- Y2Sc3Sn4 intermetallic [P21/c, #14]: DFT (r2SCAN) 5p orbital population per Sn atom (occupied states) 3.2, Sn 5p-band center vs. EF (occupied states) -2.23 eV
- vanadium germanide (V5Ge) [Cmmm, #65]: DFT (r2SCAN) second-order elastic constant C44 79.2 GPa, second-order elastic constant C55 47.2 GPa, second-order elastic constant C66 83.8 GPa